Calculated properties

Calculations on Bi2SnPb (P3m1, trigonal) (biaxially strained by +0.75% in the (0001) plane) with PW91 (remark: doubtful) yield a Fermi velocity averaged over the Fermi surface of 5.559 10⁵ m/s.
Calculations on AlB2-type holmium diboride with GGA-PBEsol yield a Fermi velocity averaged over the Fermi surface of 1.630 10⁵ m/s and a maximum spin magnetic moment on a single atom of 3.765 Bohr magnetons.
Calculations on tellurium (Pm-3m, cubic) (-3.6% (001) biaxial strain, out-of-plane dimension fixed) with GGA-PBE yield a Fermi velocity averaged over the Fermi surface of 15.83 10⁵ m/s and a mean in-plane normal stress in the tension-positive convention of -5.674 GPa.
With rev-vdW-DF2, we obtain for CdGePBi (R3m, rhombohedral) a Fermi velocity averaged over the Fermi surface of 8.466 10⁵ m/s.
With DFT-LDA, we obtain for AlInNSb (R3m, rhombohedral) (biaxially strained by -1% in the (0001) plane) (remark: doubtful) a Fermi velocity averaged over the Fermi surface of 4.192 10⁵ m/s and a strain-induced change in total energy of 1.749 meV/atom.
Calculations on Ag3In (Fm-3m, cubic) (keeping the InSn3 lattice) with DFT-LDA (remark: doubtful) yield a Fermi velocity averaged over the Fermi surface of 9.964 10⁵ m/s.
Calculations on BaTiPCl (R3m) with PW91 yield a Fermi velocity averaged over the Fermi surface of 1.249 10⁵ m/s.
Calculations on MoCo (Pm-3m, cubic) with GGA-PBEsol (remark: not the ground state; doubtful) yield a Fermi velocity averaged over the Fermi surface of 3.008 10⁵ m/s.